UPdIn (P-62m): calculated and measured properties

Net moment
- calculated, BEEF-vdW: 0.851 μB/atom
- calculated, r2SCAN+SOC: 0.832 μB/atom
- calculated, HSE06: 0.776 μB/atom
- calculated, optB88-vdW: 0.782 μB/atom
- calculated, PBEsol: 0.767 μB/atom
- calculated, r2SCAN: 0.869 μB/atom
- calculated, OFR2: 0.803 μB/atom
- calculated, LDA: 0.735 μB/atom
- calculated, optB88-vdW+SOC: 0.655 μB/atom
- calculated, HSE12: 0.764 μB/atom
- expt.: 0.1 μB (saturation moment per atom, ZrNiAl type, single crystal, square-up +-++- structure below 8.5 K, neutron diffraction)
- expt.: 0.05 μB (saturation moment per atom, Fe2P type, polycrystal, 4.2 K, spontaneous moment)

Lattice constant c
- calculated, PBEsol: 4.223 Å
- expt.: 4.093 Å (Fe2P type)
- expt.: 4.096 Å (Fe2P type)

Lattice constant a
- calculated, PBEsol: 7.163 Å
- expt.: 7.414 Å (Fe2P type)